We ran PBEsol on SrNa$_2$Se$_2$ in P$\bar{3}$m1 and found that its volumetric mass density is 3.552 g/cc, its average nearest-neighbor distance is 2.915 Å, its cell length a is 4.591 Å, its length of lattice vector c is 7.467 Å and its ⟨d$_{NN}$⟩ (Na site, 4-fold coordination) is 2.888 Å.
We ran r2SCAN on Pb$_3$Zn$_2$S$_3$Se$_2$ in R$\bar{3}$m and found that its volumetric mass density is 7.205 g/cc, its average nearest-neighbor distance is 2.779 Å, its cell length a is 4.000 Å, its length of lattice vector c is 50.21 Å and its ⟨d$_{NN}$⟩ (Zn site, 6-fold coordination) is 2.678 Å.
When Ga$_3$NiZr$_2$ in R$\bar{3}$m is calculated with r2SCAN, the volumetric mass density is 7.733 g/cc, the average nearest-neighbor distance is 2.680 Å, the cell length a is 5.221 Å, the length of lattice vector c is 12.29 Å and the ⟨d$_{NN}$⟩ (Ni site, 6-fold coordination) is 2.543 Å.
We ran r2SCAN on ordered Ge$_{0.5}$Sn$_{0.5}$Te in P4/mmm and found that its volumetric mass density is 6.276 g/cc, its average nearest-neighbor distance is 3.089 Å, its cell length a is 4.373 Å, its length of lattice vector c is 6.179 Å and its ⟨d$_{NN}$⟩ (Ge site, 6-fold coordination) is 3.091 Å.
We ran r2SCAN on Pt$_2$Si in P6$_3$/mmc and found that its volumetric mass density is 15.41 g/cc, its average nearest-neighbor distance is 2.492 Å, its cell length a is 4.028 Å, its length of lattice vector c is 6.413 Å and its mean first-shell distance at the Pt site is 2.782 Å. As measured, Pt2Si (I4/mmm) has a density of 16.268 g/cm³ (X-ray).
When CdCu$_2$GeSe$_4$ in C2 is calculated with r2SCAN, the volumetric mass density is 5.616 g/cc and the average nearest-neighbor distance is 2.437 Å. In the lab, CdCu2GeSe4 (stannite, I-42m) shows a density of 5.707 g/cm³ (300 K, X-ray).
When SrSbAsO$_6$ in P$\bar{3}$1c is calculated with r2SCAN, the volumetric mass density is 5.188 g/cc, the average nearest-neighbor distance is 1.942 Å, the cell length a is 5.093 Å and the length of lattice vector c is 10.84 Å.
We ran r2SCAN on Cu5Cd2Al in I4/mmm and found that its volumetric mass density is 8.511 g/cc, its average nearest-neighbor distance is 2.559 Å, its cell length a is 4.155 Å, its length of lattice vector c is 12.88 Å and its ⟨d$_{NN}$⟩ (Cd site, 12-fold coordination) is 2.828 Å.
We ran r2SCAN on YHfPt2 in P4/mmm and found that its volumetric mass density is 13.79 g/cc, its average nearest-neighbor distance is 2.880 Å, its cell length a is 3.334 Å, its length of lattice vector c is 7.126 Å and its ⟨d$_{NN}$⟩ (Pt site, 13-fold coordination) is 3.081 Å.
When ZrSn$_4$STe$_9$ in Cm is calculated with r²SCAN+rVV10, the volumetric mass density is 6.198 g/cc, the average nearest-neighbor distance is 2.863 Å, the cell length a is 26.02 Å, the lattice parameter b is 4.072 Å, the length of lattice vector c is 9.252 Å and the β (conventional cell) is 107.3 degrees.
We ran r2SCAN on rock-salt InAs and found that its volumetric mass density is 6.866 g/cc, its average nearest-neighbor distance is 2.842 Å, its cell length a is 5.683 Å and its ⟨d$_{NN}$⟩ (As site, 6-fold coordination) is 2.842 Å. When InAs (F-43m) is measured, the density is 5.68 g/cm³ (300 K).
When Hf4TeSe3 in P1 is calculated with r2SCAN, the volumetric mass density is 11.02 g/cc, the average nearest-neighbor distance is 2.717 Å, the cell length a is 6.739 Å, the lattice parameter b is 7.217 Å and the length of lattice vector c is 7.218 Å.